Calculated properties

An In atom (with a share of the trapped electrons; neighbours O at 2.21, 2.25, 2.28, 2.28 and 2.35 Å; nearest metal Ga at 2.81 Å; 1.78 Å from the defect) at an O vacancy (charge 0; the missing O was bonded to 2 In and 1 Ga; nearest metals Ga at 1.6 Å, In at 1.8 Å, In at 2.4 Å, Ga at 3.3 Å and Zn at 3.4 Å) in amorphous phase of InGaZnO₄ (3 K/ps quench) was studied in HSE06 ΔSCF on r2SCAN geometries (remark: not checked against measurements; a learned potential made the glass), where its In 3d binding energy relative to the average for indium in the defect-free film equals -0.29 eV.